DFT results

Crystal & Case & Functional & r(Ir···C) of the scissile bond in the transition structure [angstrom] & Absolute value of the transition-state imaginary frequency, frozen slab [1/cm] & net Bader charge on the adsorbate in the activated complex [e] & ΔE$_{ZPE}$‡ for the forward reaction [eV] \\
\hline
the reaction Ir(hfac)(CO)2* → Ir(hfac)(CO)* + CO* on Ir(211) precovered with 2.2 Si per nm² & 1.82 nm² cell, hfac: hexafluoroacetylacetonate & rev-vdW-DF2 & 2.26 & 54 & -1.76 & -0.06 \\